Formula; Symmetry; System; Method; Remark; Result
amorphous 2:3:1 indium-gallium-zinc oxide; -; "Ga atom (bonded to 4 O; 3.62 Å from the defect) at interstitial H (charge +1; as a hydroxyl; nearest metals Ga at 2.6 Å, Ga at 2.6 Å, In at 2.7 Å, Zn at 2.8 Å and Ga at 2.8 Å)"; HSE06 on r2SCAN geometries; "such values missed their lab check; a learned potential made the glass; includes a lasting rearrangement of the glass"; NQCC C_Q for Ga-71 21.0 MHz
tetragonal tungsten disilicide; I4/mmm; Ga substituting for W; r2SCAN meta-GGA; -; "QTAIM atomic charge q(Ga) 0.43 e; atomic magnetic moment of gallium 0 μ_B; defect relaxation volume 4.7 Å³; shortest gallium-silicon distance 2.65 angstrom; shortest gallium-tungsten distance 3.18 angstrom"
the reaction Sc(Me-amd)3(g) → Sc(s) + 3 C2H4(g) + 6 HCN(g) + 9/2 H2(g); -; Me-amd: N,N'-dimethylacetamidinate; RPBE//rev-vdW-DF2; this method missed its lab check, putting depositions too far uphill; Gibbs reaction energy at 400 °C, all gases at 1 bar each -0.38 eV
OH- and H-passivated Si(100)-2×1 (one of each per dimer, OH lining one side of the row and H the other); -; "C atom (in a molecule with no bond to the surface; bonded to 2 O and C) of intact adsorbed EtCOOH, surface coverage 0.85 nm⁻²"; HSE06 ΔSCF on r2SCAN+rVV10 geometries; "the surface is metastable, as it has a lower form; at best metastable, as a reacted form is lower; less sure, as electrons probably drifted into a level that the hole pulls down"; BE(C 1s) relative to E_vac of the surface prior to adsorption (single-line experimental calibration) 293.71 eV
amorphous GaZnO_x (Ga/Zn = 2/1); -; "O atom (bonded to 2 Ga and 1 Zn; 3.94 Å from the defect) at interstitial H (charge +1; as a hydroxyl; nearest metals Ga at 2.3 Å, Zn at 2.6 Å, Zn at 2.6 Å, Ga at 3.1 Å and Zn at 3.1 Å)"; LAK on r2SCAN geometries; "such values missed their lab check; a learned potential made the glass"; electric quadrupole coupling constant C_Q of the O-17 nucleus -4.13 MHz
O vacancy–NH complex near the amorphous SiO2/amorphous InGaZnO4 interface (model 2); -; within non-crystalline InGaZnO4, 0.5 Å from interface no. 1; HISS; "one site in one model; the passivant doesn't stay bonded at the defect; includes a wider rearrangement of the stack; an unsure charge correction; the same calculation in HSE06 missed its lab check"; "thermodynamic transition level ε(+6/+5) relative to the valence band maximum of amorphous InGaZnO4 1.54 eV; thermodynamic transition level ε(+5/0) relative to the valence band maximum of amorphous InGaZnO4 1.71 eV"
SiHCl3 adsorbed on Co/Si-terminated CoSi(100) precovered with 3.4 CH2CHCH2 per nm²; -; 1.17 nm² cell; rev-vdW-DF2; the layer rearranges into a higher form than its reference, and a lower one may exist; "net Bader charge of the adsorbate -0.41 e; work-function difference between the surface with and without the adsorbate 0.57 eV; highest unscaled harmonic adsorbate frequency ω_max 1851 cm⁻¹"
cubic platinum dialuminide; Fm-3m; Mo substituting for Pt, rich limits from the elemental reference phases or the onset of spontaneous vacancy formation, neglecting secondary compound phases; PBEsol on r2SCAN geometries; not checked against measurements; "defect formation energy of dissolved Mo, Pt-rich chemical potentials, bulk Mo reference 4.44 eV; defect formation energy of dissolved Mo, Al-rich chemical potentials, bulk Mo reference 1.84 eV"
amorphous InZnO_x (In/Zn = 1/3); -; "O atom (bonded to 3 Zn; to 4 Zn without the defect; 3.81 Å from the defect) at an O vacancy holding one H (charge +1; as H on metal; the missing O was bonded to 1 In and 3 Zn; nearest metals Zn at 2.0 Å, Zn at 2.1 Å, In at 2.4 Å, Zn at 2.8 Å and Zn at 3.4 Å)"; LAK on r2SCAN geometries; "such values missed their lab check; a learned potential made the glass"; electric quadrupole coupling constant C_Q of the O-17 nucleus 2.89 MHz
amorphous 3:1:2 indium-gallium-zinc oxide; -; "Zn atom (neighbours O at 1.91, 1.98 and 2.00 Å; H at 1.67 Å; nearest metal Zn at 2.86 Å; 1.67 Å from the defect) at an O vacancy holding one H (charge -1; as H on metal; the missing O was bonded to 1 In and 2 Zn; nearest metals Zn at 1.8 Å, In at 1.9 Å, Zn at 1.9 Å, In at 3.1 Å and Ga at 3.5 Å)"; HSE06 on r2SCAN geometries; "such values missed their lab check; a learned potential made the glass; it may ionize in a larger cell; metals trap two of the electrons, and in HSE06 such forms are almost never as stable as charge +1"; "QCC C_Q for Zn-67 26.9 MHz; asymmetry parameter of the nuclear quadrupole interaction 0.59"
amorphous 4:1:1 indium-gallium-zinc oxide; -; "O atom (bonded to 4 In; 2.99 Å from the defect) at interstitial H (charge -1; as H on metal; nearest metals In at 1.8 Å, In at 2.1 Å, Zn at 3.0 Å, In at 3.1 Å and In at 3.4 Å)"; r2SCAN meta-GGA; "such values missed their lab check; a learned potential made the glass; usually not the lowest form at this charge"; "electric quadrupole coupling constant C_Q of the O-17 nucleus 2.57 MHz; asymmetry parameter of the nuclear quadrupole interaction 0.20"
additional F atom in a-Ti35Si22N43; -; single periodic cell, highest barrier point of the easiest cell-spanning diffusion path, surrounded by Ti at 1.99 Å, Ti at 2.00 Å, Si at 2.40 Å, static energies without ZPE; PBEsol on rescaled r2SCAN geometries; "not checked against measurements; a site's energy may be too low, if the glass itself settled; a most stable site has a host atom moved to another place, and a lower one may have been missed; for H in metallic glasses such barriers are mostly above the measured ones; a learned potential made the glass"; diffusion activation energy ED 2.84 eV
4H-silicon carbide; -; vanadium substituting for Si complexed with Be substituting for Si, 4H, Q = 0, total spin S = 1/2, one h and one k Si site, approximate C1 site symmetry; DD-PBE0 on HSE06 geometries; -; "N↑ − N↓ summed over all Be atoms 0.06 electrons; N↑ − N↓ summed over all C atoms 0.88 electrons; N↑ − N↓ summed over all Si atoms 0.05 electrons; N↑ − N↓ summed over all V atoms 0.01 electrons"
TiN; Fm-3m; dissolved Be, rich limits set by the pure elements or spontaneous vacancies, ignoring other compounds; optB86b-vdW on r2SCAN geometries; not checked against measurements; "equilibrium activation energy for diffusion by the interstitial mechanism, relative to its most stable site (Ti-rich limit) 3.93 eV; equilibrium activation energy for diffusion by the interstitial mechanism, relative to its most stable site (N-rich limit) 6.45 eV"
periclase (magnesia); -; Na substituting for Mg, in the q = -1 charge state; r2SCAN meta-GGA; such values missed their lab check; average change in oxygen 1s binding energy from its perfect-crystal value for 6 atoms 2.2 Å from the defect center (initial-state approximation) -0.87 eV
polar orthorhombic (Pca21) ZrO2 with In on 6.25% of the cation sites and compensating vacancies on 1.56% of the O sites; -; (001) film at +2% biaxial strain, one quasi-random Zr30In2O63 cell, uniform polarization reversal through the tetragonal structure; DFT (PBEsol); "not checked against measurements; the band's highest image may be no saddle; the tetragonal structure is no minimum here, so the path may pass by others"; transition-state energy for polarization switching, relative to the initial polar state 31.4 meV per formula unit
near-interface N vacancy in Al2O3/GaN(0001); -; depth 0.9 Å in the GaN, N-polar (000-1) face against Al2O3, interface 2; HSE06 hybrid DFT; "one site in one model; one charge is only metastable; this method missed its lab check"; "+1/0 trap level above the GaN valence band edge 3.84 eV; 0/-1 trap level above the GaN valence band edge 3.86 eV"
association complex formed by InCl3 and SiH(CH3)3 in the gas phase before they exchange ligands to yield InHCl2 and SiCl(CH3)3; -; 2S+1 = 1; ωB97X-D3(BJ); -; "scissile In–Cl bond distance 2.32 angstrom; In–Cl Mayer BO (bond cleaved in the reaction) 0.95; scissile Si–H bond distance 1.54 angstrom; Si–H Mayer BO (bond cleaved in the reaction) 0.67; d(In–H) for the bond formed by the reaction 1.98 angstrom; Mayer bond order for the indium–hydrogen bond established in the course of the reaction 0.25"
AlAs (F-43m) with S on 3.12% of the As sites (6.8×10²⁰ cm⁻³); -; periodic array of neutral dopants, at the undoped r2SCAN lattice, no spin-orbit coupling; r2SCAN meta-GGA; not checked against measurements; EF − EC 0.322 eV
wurtzite aluminum nitride; P63mc; W substituting for Al, charge 0, spin 3/2, about Cs symmetry, nucleus: Al with 4 N at 1.86 to 1.90 Å, 3.31 Å from the atom with the most spin, mean of 2 alike; HSE06 hybrid DFT; "the ground state is unsure; the isotropic part lacks core polarization"; "aluminum-27 A-tensor principal value closest to zero 5.87 MHz; intermediate-magnitude principal value of the ²⁷Al hyperfine tensor 6.42 MHz; aluminum-27 A-tensor principal value with the largest magnitude 7.59 MHz"
cubic iridium; Fm-3m; potassium impurity atoms dissolved; RPBE on r2SCAN geometries; the same calculation in r2SCAN missed its lab check on differences between solutes; activation energy for vacancy-mediated diffusion at equilibrium, referenced to the most stable site 3.11 eV
tetragonal zirconium orthosilicate; I41/amd; interstitial H atom, charge 0, spin 1/2, about C1 symmetry, nucleus: O with 1 Si at 1.61 Å and 2 Zr at 2.16 to 2.19 Å, 2.16 Å from the atom with the most spin; r2SCAN on HSE06 geometries; "this charge is never the stable one; in a test radical the isotropic part was over 25% off the all-electron value"; "isotropic ¹⁷O HFCC 1.38 MHz; uniaxial hyperfine constant b of the oxygen-17 nucleus (A∥ = a + 2b) -1.63 MHz"
bare W(110) surface; -; "band of the antisymmetric C-H stretch of CH3 bonded to C (the higher in wavenumber of 2 such; 2 modes per cell) at the reacting site after the step Ru(dmbd)(CO)3 → Ru(dmbd)(CO)2* + CO* (dmbd = 2,3-dimethylbutadiene), 1.1 nm² surface cell"; rev-vdW-DF2; "not checked against measurements; the product may have lower forms"; IR band intensity per simulation cell (electric field along the surface normal) 0.7 km/mol
additional S atom in a-TiN; -; in one cell, at the highest saddle of the easiest endless path, with nearby atoms Ti 2.22, Ti 2.25, Ti 2.32, Ti 2.39, Ti 2.47 Å away, without zero-point energy; RPBE on rescaled r2SCAN geometries; "not checked against measurements; a site's energy may be too low, if the glass itself settled; a most stable site has a host atom moved to another place, and a lower one may have been missed; an unconverged hop may be higher; for H in metallic glasses such barriers are mostly above the measured ones; a learned potential made the glass"; diffusion activation energy ED 4.17 eV